DFT results

| compound | space group | system | functional | surface energy [J/m²] |
|---|---|---|---|---|
| (010) Ag₃SF₂ surface | Immm | 7.3 Å slab | PET-MAD-S 1.6 (machine-learned potential) | 0.47 |